Computed values

* Ru3AsP [P3m1], 1/1 SL: HSE calculated band gap 0.00 eV
* PrCuO3 [R-3c]: SevenNet-l3i5 (machine-learned potential) volume 11.6 Å³/atom